Calculated properties

Crystal; Symmetry; Case; Functional; Result
Ti5IrZn2; I4/mmm; 193Ir Mössbauer spectrum; r²SCAN; "Mössbauer quadrupole splitting of iridium 2.52 mm/s; principal component of the electric field gradient at the iridium site 16.3 ×10²¹ V/m²; iridium electric field gradient (EFG) asymmetry parameter 0.01"
Ba2PdOsO6; C2/m; -; r²SCAN; "size of the Os NMR quadrupolar coupling CQ 693 MHz; highest zero-field quadrupole resonance frequency of the Os nuclei 347 MHz"
HfCoNiPt; Pmmm; -; r²SCAN; "principal component of the electric field gradient at the platinum site 8.05 ×10²¹ V/m²; platinum electric field gradient (EFG) asymmetry parameter 0.82"
RbKBiF6; P-31c; -; r²SCAN; "DOS effective mass md* of the conduction band 7.5 m_e; Nc at 300 K 5.2e+20 per cm³; hole effective mass mh* 32 m_e; valence-band density-of-states effective mass 20 m_e; valence-band effective DOS at 300 K 2.2e+21 per cm³; separation of the two highest valence bands in the VBM spin channel 2.44 eV"
YFe4Ge2; P42/mnm; -; r²SCAN with spin–orbit coupling; "MAE per unit volume -1.05 MJ/m³; MAE -0.17 meV per magnetic atom"
PuNCl; R-3m; -; r²SCAN+rVV10; "Pu 6d PDOS per atom integrated over occupied states 1.6; Pu 6d-band center vs. VBM (occupied states) -3.39 eV; Pu 5f PDOS per atom integrated over occupied states 4.9; Pu 5f-band center vs. VBM (occupied states) -1.29 eV; N 2p PDOS per atom integrated over occupied states 3.7; N 2p-band center vs. VBM (occupied states) -2.62 eV"
WNi6Ir; Fmmm; 193Ir Mössbauer spectrum; r²SCAN; "Mössbauer quadrupole splitting of iridium 1.17 mm/s; principal component of the electric field gradient at the iridium site 7.14 ×10²¹ V/m²; iridium electric field gradient (EFG) asymmetry parameter 0.64"
CeOI; P4/nmm; -; HSE; calculated electronic band gap 3.27 eV